Relaxed structures from a DFT study of an As dangling bond (backed by one As, one Ga and one In) near the interface of Al2O3 on As-terminated In0.5Ga0.5As(001)

They can include metastable forms and reference structures, such as a clean host or a free molecule. Learned potentials proposed many of the starting structures, and made any amorphous part.

A reaction's end (Al58As56Ga24H6In24NO81, net moment 1 μB), relaxed in r2SCAN:
250
Lattice="11.849 0 0 0 11.7451 0 -0.5169 -0.4714 31.2563" pbc="T T T"
As 0.922 0.722 0.222
As 4.108 4.699 0.199
As 8.107 7.708 0.248
As 7.974 2.047 0.267
As 10.632 4.807 0.391
H 5.23 5.706 0.403
As 0.658 6.486 0.508
As 3.473 9.348 0.642
As 9.597 9.675 0.632
In 11.794 2.741 1.562
In 5.718 2.915 1.645
In 5.798 8.703 1.551
Ga 2.649 11.463 1.604
Ga 8.548 -0.014 1.731
Ga 8.988 5.91 1.845
Ga 2.613 5.712 1.9
In 11.683 8.603 1.878
As 4.105 1.297 3.002
As 10.09 1.371 3.111
As 7.374 4.39 3.09
As 4.185 7.181 3.171
As 7.262 10.162 3.194
As 1.413 4.104 3.288
As 1.393 10.123 3.293
As 10.124 7.264 3.497
Ga 8.69 2.821 4.555
In 5.658 11.651 4.62
Ga 2.848 2.715 4.663
In 5.718 5.704 4.67
Ga 2.812 8.635 4.657
In 11.595 11.614 4.66
In 11.712 5.632 4.764
Ga 8.646 8.737 4.75
As 1.424 1.288 6.117
As 7.32 1.356 6.058
As 4.167 4.2 6.146
As 10.014 4.216 6.141
As 1.454 7.183 6.142
As 7.28 7.217 6.145
As 4.125 10.147 6.126
As 10.036 10.173 6.181
Ga 8.668 -0.09 7.572
In 5.766 2.769 7.621
In 11.671 2.772 7.572
Ga 2.796 5.706 7.573
Ga 8.671 5.743 7.572
In 5.715 8.697 7.62
In 11.665 8.654 7.586
Ga 2.763 11.583 7.602
As 10.054 1.329 9.048
As 1.401 4.28 9.029
As 10.037 7.197 9.044
As 4.138 1.307 9.07
As 7.322 4.293 9.078
As 4.132 7.174 9.054
As 1.4 10.127 9.076
As 7.333 10.182 9.053
In 11.647 -0.133 10.526
Ga 2.778 2.827 10.471
Ga 8.713 2.82 10.489
In 11.616 5.709 10.501
Ga 2.757 8.619 10.505
Ga 8.696 8.703 10.501
In 5.759 -0.122 10.556
In 5.702 5.735 10.566
As 1.378 1.426 11.934
As 4.171 10.066 11.933
As 7.354 1.414 11.99
As 4.106 4.236 12.032
As 10.07 4.218 12.011
As 1.351 7.166 11.976
As 7.323 7.232 11.983
As 10.06 10.149 12.003
Ga 2.803 -0.102 13.208
Ga 8.762 -0.02 13.414
Ga 2.656 5.667 13.442
Ga 8.671 5.713 13.382
In 5.793 2.859 13.524
In -0.191 8.669 13.459
In 5.735 8.651 13.522
In -0.173 2.816 13.563
As 1.419 10.331 14.702
As 4.138 1.256 14.759
As 7.365 10.299 14.822
As 4.001 7.119 14.867
As 9.997 7.141 14.881
As 7.303 4.442 15.029
As 10.085 1.368 15.067
As 1.377 4.257 15.151
Ga 2.883 8.94 16.087
Ga 8.681 8.779 16.215
In 5.624 -0.183 16.353
Ga 2.793 2.516 16.387
Ga 8.696 2.949 16.424
In -0.102 -0.136 16.492
In 5.495 5.732 16.53
In 11.489 5.732 16.554
As 0.666 8.148 17.274
As 6.557 7.973 17.505
H 8.433 0.34 17.724
As 4.551 3.532 17.743
As 10.543 9.557 17.715
As 2.089 0.565 17.773
As 7.324 1.379 17.758
As 4.638 9.596 17.812
As 9.98 4.506 18.324
H 1.626 9.736 18.964
N 1.32 8.769 19.118
Al 3.02 3.964 19.443
H 2.103 8.264 19.534
O 9.648 -0.243 19.762
O 1.425 4.688 19.787
O 6.904 5.921 19.84
H 0.534 8.79 19.772
Al -0.156 3.778 19.903
Al 6.926 7.862 19.903
O 0.01 1.986 19.994
Al 8.663 5.738 20.008
Al 1.576 1.074 20.071
Al 7.472 1.765 20.188
O 6.95 9.637 20.188
O 4.537 0.358 20.329
O 8.785 7.522 20.413
Al 10.416 1.069 20.518
O 9.14 2.343 20.55
Al 8.354 10.685 20.519
O 2.755 2.494 20.61
O 3.84 5.167 20.582
O 6.1 2.805 20.719
Al 5.659 10.849 20.658
Al 4.499 1.974 20.771
Al 5.498 5.757 20.885
O 7.155 0.187 20.963
Al 2.161 5.823 21.092
O 5.462 7.529 21.088
O 1.156 -0.158 21.234
O 2.652 7.532 21.403
O 11.159 3.874 21.633
O 8.751 4.98 21.637
O 0.416 6.398 21.623
Al 9.836 8.261 21.691
O -0.284 8.897 21.81
O 9.143 9.892 21.895
Al 9.337 3.339 22.045
Al 4.174 8.327 22.036
O 4.753 10.046 22.032
O 10.529 0.753 22.299
O 6.244 5.14 22.417
Al 1.092 7.859 22.425
Al 0.663 10.422 22.388
O 4.407 2.669 22.502
Al 6.178 3.338 22.474
O 2.002 4.775 22.551
O 7.798 2.571 22.668
Al 0.191 5.004 22.665
Al 2.731 3.217 22.818
Al 7.924 5.912 22.952
O 9.302 7.175 23.01
O 1.939 9.402 23.042
Al 9.743 10.875 23.236
O 1.253 2.424 23.329
Al 11.416 1.871 23.365
Al 4.805 10.986 23.6
O 10.098 3.014 23.708
O 4.11 7.715 23.728
O 5.897 0.756 23.752
O 11.419 10.72 23.828
O 8.48 0.044 24.025
Al 7.474 1.499 24.039
O 3.542 0.519 24.135
O 1.241 7.306 24.11
O 7.098 7.091 24.223
O 6.111 3.152 24.322
O 11.444 5.183 24.342
O 8.306 4.866 24.415
O 6.149 10.023 24.385
Al 4.648 1.938 24.468
O 9.069 9.457 24.537
O 3.24 3.297 24.646
Al 8.816 7.735 24.643
Al 2.594 8.575 24.59
Al 5.407 7.184 24.798
Al 9.955 4.31 24.939
O 3.78 9.969 24.856
O -0.022 1.389 25.028
Al 7.729 10.466 24.98
Al 6.682 4.606 25.143
Al 1.527 2.377 25.244
O 5.13 5.48 25.281
Al 0.822 6.086 25.346
Al -0.128 -0.299 25.419
Al 3.031 -0.302 25.692
O 7.892 1.66 25.835
Al 3.614 4.62 25.837
O 2.483 5.899 25.947
O 1.368 10.727 25.932
O 9.582 6.964 25.963
Al 5.339 9.848 26.009
O 2.468 1.294 26.305
O 4.95 1.963 26.284
O 0.982 3.683 26.252
O 5.339 8.09 26.322
O 2.255 8.432 26.341
O 10.315 0.032 26.491
O 9.859 3.452 26.475
Al 9.525 1.663 26.628
O 7.124 10.251 26.611
Al 6.558 2.308 26.817
O 6.817 4.071 26.782
O 0.3 6.718 26.914
O 4.43 11.109 26.887
Al 10.583 7.55 27.263
O 11.154 9.248 27.268
Al 1.148 9.55 27.358
O 3.515 3.851 27.468
Al 2.147 6.971 27.503
Al 3.504 2.031 27.568
Al 1.113 3.66 27.993
Al 10.633 10.817 28.007
Al 5.213 7.612 28.058
Al 9.701 3.694 28.348
O 3.845 6.519 28.251
Al 7.706 10.002 28.276
O 9.388 1.918 28.395
Al 6.762 4.841 28.372
O 6.599 6.577 28.417
O 8.435 8.447 28.353
O 0.478 11.129 28.366
O 6.905 2.01 28.477
O 1.861 2.131 28.63
O 11.366 4.097 28.697
O 1.685 5.306 28.697
O 1.774 8.438 28.676
O 9.058 11.102 28.735
Al 4.76 11.209 28.661
O 8.471 4.908 28.768
O 10.351 6.747 28.847
O 4.707 9.152 28.784
O 4.466 1.329 28.92
Al 3.63 4.89 28.998
O 6.554 11.15 29.026
Al 8.451 6.849 29.109
Al 8.007 0.788 29.249
O 5.426 4.095 29.23
O 2.978 11.03 29.179
Al 1.557 0.454 29.363
Al -0.081 5.726 29.373
Al 3.063 9.269 29.597
Al 5.666 2.355 29.753
H 9.53 9.4 30.465

A reaction's end (Al58As56Ga24H6In24NO81, net moment 1 μB), relaxed in r2SCAN:
250
Lattice="11.849 0 0 0 11.7451 0 -0.5169 -0.4714 31.2563" pbc="T T T"
As 0.903 0.708 0.215
As 4.117 4.688 0.212
As 8.098 7.716 0.249
As 7.968 2.055 0.28
As 10.612 4.787 0.393
H 5.23 5.697 0.443
As 0.636 6.462 0.512
As 3.444 9.324 0.645
As 9.585 9.672 0.641
In 11.773 2.72 1.561
In 5.771 8.691 1.551
Ga 2.619 11.439 1.603
In 5.698 2.895 1.674
Ga 8.519 11.717 1.742
Ga 8.971 5.899 1.841
Ga 2.593 5.684 1.902
In 11.663 8.575 1.887
As 4.076 1.27 2.998
As 10.067 1.349 3.105
As 7.355 4.38 3.092
As 4.16 7.157 3.165
As 7.234 10.144 3.192
As 1.39 4.078 3.284
As 1.366 10.101 3.293
As 10.099 7.243 3.499
Ga 8.662 2.795 4.546
Ga 2.783 8.605 4.649
In 5.626 11.625 4.618
Ga 2.818 2.688 4.658
In 5.684 5.68 4.669
Ga 8.617 8.713 4.746
In 11.561 11.583 4.657
In 11.684 5.602 4.756
As 7.291 1.33 6.042
As 1.391 1.26 6.101
As 4.135 4.171 6.135
As 9.986 4.182 6.125
As 1.423 7.152 6.126
As 7.249 7.192 6.132
As 4.095 10.114 6.112
As 10.004 10.143 6.174
In 5.732 2.735 7.607
In 11.636 2.736 7.563
Ga 2.758 5.672 7.559
Ga 8.636 5.705 7.55
In 11.632 8.616 7.572
In 5.679 8.663 7.612
Ga 2.727 11.549 7.581
Ga 8.632 11.624 7.56
As 4.102 1.269 9.042
As 10.02 1.291 9.031
As 1.365 4.242 9.011
As 4.09 7.14 9.033
As 10.005 7.15 9.015
As 1.368 10.092 9.048
As 7.296 10.15 9.033
As 7.285 4.261 9.052
Ga 2.741 2.781 10.45
Ga 8.673 2.784 10.463
In 5.653 5.691 10.539
In 11.578 5.666 10.484
Ga 2.721 8.591 10.484
Ga 8.657 8.653 10.466
In 5.712 11.583 10.534
In 11.611 11.562 10.504
As 1.349 1.366 11.906
As 1.316 7.137 11.938
As 7.261 7.204 11.934
As 4.131 10.033 11.921
As 7.306 1.374 11.951
As 4.071 4.185 12.004
As 10.022 4.178 11.98
As 10.03 10.081 11.958
Ga 2.761 -0.148 13.213
Ga 8.717 -0.084 13.345
Ga 8.595 5.676 13.325
Ga 2.629 5.643 13.395
In 11.607 8.599 13.447
In -0.223 2.743 13.511
In 5.756 2.809 13.512
In 5.698 8.62 13.508
As 1.413 10.23 14.699
As 4.115 1.195 14.768
As 3.965 7.09 14.841
As 9.911 7.081 14.813
As 7.345 10.254 14.796
As 10.014 1.298 14.979
As 1.302 4.253 15.043
As 7.267 4.401 14.978
Ga 2.826 8.832 16.15
Ga 2.806 2.658 16.239
Ga 8.69 8.743 16.193
In 11.559 11.409 16.336
In 5.654 -0.225 16.37
Ga 8.737 2.964 16.397
In 5.499 5.728 16.473
In 11.458 5.76 16.479
As 0.688 8.02 17.345
H 2.788 -0.162 17.414
As 6.555 7.945 17.499
H 8.439 0.356 17.722
As 1.71 0.864 17.668
As 7.327 1.392 17.737
As 4.536 3.562 17.68
As 10.536 9.447 17.751
As 4.634 9.53 17.814
As 10.022 4.563 18.351
N 1.183 8.048 19.131
H 2.185 7.963 19.25
Al 3.055 3.994 19.427
H 0.676 7.358 19.672
O 9.663 -0.195 19.757
O 1.464 4.696 19.815
Al -0.134 3.828 19.929
O 6.944 5.939 19.856
Al 6.955 7.88 19.91
O 0.029 2.024 19.979
Al 8.711 5.773 20.03
Al 1.588 1.103 20.097
Al 7.479 1.783 20.171
O 6.971 9.663 20.161
O 4.544 0.349 20.304
O 8.798 7.561 20.435
Al 10.424 1.119 20.513
O 2.801 2.471 20.484
Al 8.377 10.711 20.501
O 9.14 2.382 20.553
O 3.884 5.173 20.575
O 6.093 2.8 20.728
Al 5.684 10.861 20.664
Al 4.5 1.956 20.793
Al 5.532 5.782 20.891
O 7.17 0.207 20.961
Al 2.208 5.845 21.1
O 5.501 7.552 21.105
O 1.187 -0.088 21.28
O 2.71 7.517 21.485
O 0.444 6.411 21.636
O 11.2 3.865 21.676
O 8.784 5.005 21.661
Al 9.864 8.299 21.707
O -0.28 8.919 21.889
O 9.157 9.932 21.891
O 4.793 10.068 22.05
Al 9.35 3.359 22.063
Al 4.208 8.345 22.057
O 10.54 0.814 22.296
O 6.263 5.156 22.427
Al 1.127 7.889 22.413
Al 0.692 10.434 22.374
O 4.387 2.689 22.505
Al 6.181 3.354 22.479
O 2.037 4.805 22.573
O 7.807 2.603 22.682
Al 0.223 5.03 22.684
Al 2.766 3.284 22.942
Al 7.945 5.936 22.964
O 9.318 7.2 23.02
O 1.98 9.437 23.044
Al 9.775 10.924 23.214
Al 11.439 1.918 23.371
O 1.289 2.458 23.383
Al 4.833 11.009 23.614
O 10.107 3.043 23.736
O 5.922 0.786 23.755
O 4.151 7.752 23.759
O 11.446 10.777 23.816
O 8.511 0.068 24.031
Al 7.505 1.519 24.041
O 1.266 7.345 24.116
O 3.572 0.545 24.163
O 7.122 7.116 24.243
O 6.109 3.183 24.331
O 8.32 4.892 24.434
O -0.372 5.206 24.366
O 6.18 10.057 24.403
Al 4.68 1.952 24.501
O 9.104 9.478 24.548
Al 2.621 8.605 24.588
O 3.282 3.328 24.706
Al 8.845 7.759 24.65
Al 5.439 7.218 24.826
O 3.81 9.996 24.874
O -0.026 1.421 25.047
Al 9.973 4.346 24.958
Al 7.769 10.487 24.987
Al 6.696 4.631 25.152
Al 1.526 2.382 25.293
O 5.152 5.516 25.316
Al -0.114 -0.276 25.414
Al 0.837 6.148 25.354
Al 3.054 -0.286 25.709
O 7.923 1.69 25.837
Al 3.644 4.657 25.882
O 1.383 10.747 25.932
O 2.488 5.913 25.972
O 9.612 6.98 25.97
Al 5.371 9.88 26.023
O 2.49 1.305 26.336
O 4.981 1.967 26.311
O 1 3.679 26.304
O 2.279 8.453 26.346
O 5.373 8.125 26.351
O 10.337 0.049 26.503
O 9.881 3.485 26.495
Al 9.562 1.69 26.627
O 7.161 10.286 26.621
Al 6.592 2.327 26.826
O 6.831 4.09 26.793
O 0.319 6.747 26.94
O 4.449 11.121 26.915
Al 10.594 7.578 27.279
O 11.174 9.271 27.282
Al 1.168 9.567 27.355
O 3.552 3.869 27.5
Al 2.17 6.995 27.514
Al 3.533 2.047 27.591
Al 1.133 3.67 28.035
Al 10.664 10.844 28.017
Al 5.236 7.637 28.079
O 3.868 6.537 28.267
Al 7.74 10.021 28.282
O 9.416 1.933 28.401
Al 9.722 3.713 28.361
Al 6.782 4.859 28.382
O 6.619 6.595 28.431
O 8.461 8.461 28.354
O 0.513 11.148 28.369
O 6.938 2.03 28.486
O 1.893 2.146 28.666
O -0.464 4.116 28.726
O 1.71 5.323 28.722
O 1.795 8.461 28.68
Al 4.787 11.222 28.685
O 8.491 4.928 28.777
O 4.728 9.169 28.819
O 9.091 11.116 28.757
O 4.496 1.344 28.941
O 10.367 6.768 28.861
Al 3.654 4.908 29.021
O 6.585 11.165 29.039
Al 8.467 6.864 29.114
O 3.008 11.051 29.218
Al 8.039 0.804 29.254
O 5.459 4.114 29.261
Al 1.581 0.466 29.38
Al -0.057 5.754 29.367
Al 3.078 9.287 29.613
Al 5.699 2.369 29.757
H 9.514 9.402 30.474

A reaction's end (Al58As56Ga24H6In24NO81, net moment 1 μB), relaxed in r2SCAN:
250
Lattice="11.849 0 0 0 11.7451 0 -0.5169 -0.4714 31.2563" pbc="T T T"
As 0.908 0.718 0.207
As 4.117 4.685 0.204
As 8.099 7.722 0.246
As 7.959 2.062 0.276
As 10.618 4.792 0.384
H 5.228 5.698 0.431
As 0.641 6.467 0.502
As 3.449 9.335 0.641
As 9.584 9.678 0.639
In 11.777 2.725 1.557
In 5.771 8.695 1.553
Ga 2.62 11.448 1.599
Ga 8.515 -0.023 1.742
In 5.694 2.904 1.679
Ga 8.974 5.905 1.834
Ga 2.594 5.684 1.896
In 11.665 8.579 1.882
As 4.074 1.276 2.999
As 10.067 1.355 3.1
As 7.356 4.389 3.09
As 4.158 7.16 3.163
As 7.232 10.149 3.194
As 1.389 4.084 3.284
As 1.365 10.108 3.287
As 10.1 7.248 3.494
Ga 8.66 2.801 4.544
Ga 2.78 8.611 4.646
In 5.623 11.632 4.621
Ga 2.816 2.693 4.661
In 5.683 5.685 4.67
Ga 8.617 8.717 4.746
In 11.56 11.588 4.656
In 11.683 5.608 4.756
As 7.289 1.338 6.042
As 1.388 1.265 6.105
As 4.134 4.176 6.138
As 9.983 4.189 6.124
As 1.419 7.16 6.125
As 7.246 7.198 6.134
As 4.09 10.12 6.112
As 10.003 10.149 6.173
Ga 8.63 -0.114 7.56
In 5.729 2.739 7.612
In 11.631 2.743 7.566
Ga 2.751 5.678 7.559
Ga 8.631 5.709 7.555
In 11.629 8.623 7.576
In 5.673 8.67 7.613
Ga 2.724 11.553 7.589
As 10.014 1.299 9.033
As 1.357 4.253 9.013
As 4.08 7.148 9.031
As 10.001 7.155 9.017
As 7.29 10.159 9.031
As 4.101 1.274 9.05
As 7.281 4.265 9.059
As 1.362 10.097 9.056
In 5.717 -0.154 10.546
Ga 2.731 2.789 10.452
Ga 8.67 2.788 10.473
In 5.639 5.698 10.538
In 11.571 5.673 10.496
Ga 2.713 8.592 10.494
Ga 8.647 8.658 10.463
In 11.605 11.574 10.509
As 1.341 1.379 11.911
As 7.246 7.213 11.931
As 4.128 10.036 11.92
As 7.314 1.379 11.97
As 4.056 4.197 12.004
As 10.018 4.184 11.993
As 1.31 7.136 11.959
As 10.014 10.091 11.955
Ga 2.764 -0.139 13.209
Ga 8.566 5.677 13.32
Ga 8.726 -0.082 13.375
Ga 2.614 5.632 13.426
In 11.597 8.624 13.441
In -0.224 2.754 13.534
In 5.739 2.817 13.506
In 5.687 8.622 13.515
As 1.376 10.279 14.695
As 4.093 1.226 14.762
As 9.877 7.102 14.799
As 7.309 10.279 14.809
As 3.957 7.089 14.86
As 10.046 1.283 15.011
As 7.247 4.402 14.983
As 1.327 4.21 15.097
Ga 2.865 8.923 16.097
Ga 8.626 8.748 16.189
In 5.594 -0.189 16.379
Ga 2.744 2.504 16.389
Ga 8.737 2.952 16.369
In 11.401 5.699 16.41
In -0.123 -0.16 16.482
In 5.484 5.714 16.505
As 0.589 8.075 17.128
As 6.521 7.954 17.511
H 8.423 0.338 17.708
As 7.326 1.39 17.731
As 4.526 3.53 17.722
As 10.524 9.513 17.669
As 2.067 0.554 17.759
As 4.588 9.569 17.82
As 10.036 4.586 18.369
N 1.003 7.959 19.102
H 2.004 7.99 19.295
Al 3.05 3.994 19.455
H 0.574 7.134 19.525
H 0.565 8.778 19.529
O 9.688 -0.214 19.752
O 1.472 4.741 19.825
Al -0.121 3.827 19.927
O 6.959 5.953 19.865
Al 6.955 7.891 19.909
O 0.037 2.029 19.993
Al 8.726 5.79 20.037
Al 1.59 1.091 20.061
Al 7.494 1.795 20.159
O 6.974 9.674 20.169
O 4.573 0.38 20.325
O 8.808 7.579 20.439
Al 10.439 1.111 20.507
O 9.157 2.378 20.548
Al 8.387 10.717 20.502
O 2.781 2.514 20.605
O 3.894 5.18 20.607
O 6.127 2.831 20.719
Al 5.7 10.885 20.676
Al 4.525 1.997 20.764
Al 5.55 5.783 20.9
O 7.194 0.221 20.962
O 5.502 7.555 21.105
Al 2.236 5.838 21.151
O 1.171 -0.111 21.257
O 2.694 7.551 21.443
O 11.205 3.875 21.669
O 8.796 5.011 21.663
O 0.462 6.412 21.65
Al 9.856 8.308 21.718
O -0.258 8.919 21.832
O 9.166 9.941 21.898
Al 4.213 8.355 22.048
O 4.793 10.075 22.044
Al 9.362 3.361 22.055
O 10.538 0.8 22.297
O 6.281 5.161 22.436
Al 1.123 7.887 22.44
Al 0.692 10.447 22.39
O 4.437 2.683 22.506
Al 6.206 3.358 22.477
O 2.043 4.789 22.594
O 7.825 2.601 22.682
Al 0.229 5.019 22.69
Al 2.765 3.224 22.836
Al 7.958 5.937 22.97
O 9.329 7.207 23.028
O 1.966 9.432 23.058
Al 9.774 10.944 23.216
O 1.286 2.438 23.348
Al 11.441 1.908 23.365
Al 4.838 11.011 23.612
O 10.117 3.039 23.728
O 4.145 7.746 23.744
O 5.93 0.778 23.765
O 11.442 10.766 23.822
O 8.51 0.076 24.038
Al 7.505 1.529 24.049
O 3.572 0.542 24.146
O 1.27 7.333 24.128
O 7.127 7.115 24.244
O 6.135 3.175 24.333
O 8.332 4.893 24.436
O -0.373 5.204 24.364
O 6.18 10.046 24.396
Al 4.68 1.958 24.477
Al 2.625 8.602 24.597
O 9.101 9.482 24.552
O 3.274 3.313 24.661
Al 8.844 7.765 24.659
Al 5.437 7.212 24.814
O 3.811 9.995 24.868
O -0.009 1.422 25.039
Al 9.979 4.335 24.954
Al 7.763 10.491 24.985
Al 6.704 4.634 25.147
Al 1.55 2.396 25.255
O 5.153 5.507 25.293
Al -0.106 -0.269 25.418
Al 0.851 6.113 25.363
Al 3.056 -0.281 25.698
O 7.925 1.69 25.844
Al 3.641 4.641 25.846
O 1.388 10.748 25.93
O 2.511 5.921 25.965
O 9.613 6.986 25.975
Al 5.369 9.876 26.018
O 2.49 1.312 26.318
O 4.978 1.975 26.295
O 1.016 3.702 26.268
O 5.367 8.119 26.34
O 2.285 8.457 26.35
O 10.344 0.056 26.503
O 9.888 3.48 26.493
Al 9.559 1.69 26.635
O 7.153 10.286 26.619
Al 6.587 2.333 26.818
O 6.833 4.096 26.789
O 0.33 6.736 26.94
O 4.449 11.126 26.904
Al 10.611 7.574 27.272
O 11.179 9.269 27.279
Al 1.173 9.572 27.359
O 3.551 3.87 27.478
Al 2.183 6.998 27.511
Al 3.534 2.049 27.572
Al 1.14 3.676 28.008
Al 10.662 10.842 28.014
Al 5.24 7.638 28.073
O 3.873 6.542 28.27
Al 7.733 10.029 28.281
O 9.416 1.94 28.407
Al 9.726 3.717 28.362
Al 6.785 4.861 28.378
O 6.623 6.597 28.424
O 8.449 8.471 28.364
O 0.512 11.149 28.366
O 6.934 2.035 28.48
O 1.888 2.149 28.644
O -0.456 4.122 28.705
O 1.719 5.32 28.712
O 1.798 8.461 28.681
O 9.087 11.124 28.748
Al 4.785 11.228 28.674
O 8.493 4.931 28.775
O 4.731 9.174 28.807
O 4.491 1.349 28.928
O 10.37 6.772 28.855
Al 3.655 4.906 29.006
O 6.581 11.175 29.036
Al 8.469 6.87 29.108
O 3.007 11.054 29.206
Al 8.035 0.811 29.251
O 5.455 4.116 29.25
Al 1.581 0.472 29.369
Al -0.049 5.757 29.354
Al 3.084 9.29 29.608
Al 5.694 2.372 29.749
H 9.507 9.412 30.471
